Calculated properties

| formula | space group | case | functional | remark | result |
|---|---|---|---|---|---|
| hexagonal InSb₂ | P6/mmm | - | r2SCAN meta-GGA | doubtful: the k-mesh, or the interpolation on it, may be too coarse | unit cell dimension a 5.572 Å; c 3.115 Å |
| ordered Hf₀.₈Zr₀.₂S₀.₈Se₁.₂ | - | Sb substitutional on Se (SbSe) (site 4 of 6) in a sheet, with 16.7% antimony | r2SCAN meta-GGA | - | unit cell dimension a 3.696 Å; lattice parameter b 32.43 Å; vertical distance between the top and bottom atoms 3.712 Å; mean dopant–neighbour distance over the 3 closest atoms 2.967 Å; ΔA_atom/A_atom -0.535 % |
| 2H-BaNiO₃ | - | Nb substitutional on Ni (NbNi), 1 of 6 replaced | r2SCAN+rVV10 | - | total spin magnetic moment of the cell 1 μB; maximum local spin moment 0.463 μB |
| tetragonal LaGa₃Al | I4mm | neutral La-on-Al antisite (LaAl), 25-atom supercell | r2SCAN meta-GGA | - | near-Fermi-level density of states (DOS, window half-width ≈ 0.4 eV) 0.408 states/eV per atom |
| monoclinic Ga₂Al₃BAs₆ | Cm | neutral vacant B site (VB), 72-atom supercell | HSE06 hybrid DFT | - | calculated largest gap near EF 1.172 eV; calculated electronic gap between occupied and empty levels 0.000 eV |
| tetragonal Ni₈In(110) slab | I4/mmm | thickness t = 10.7 Å | BEEF-vdW | - | WF 4.99 eV |
| V2MnSn2Si4 | C2 | - | r2SCAN meta-GGA | doubtful: it includes the strain energy of another functional's geometry | heat of formation 0.04 eV per atom |
| RbLiSnCl6 | P312 | (11-20) surface, 6.5 Å film | HSE06 hybrid DFT | - | calculated band-gap energy 4.41 eV |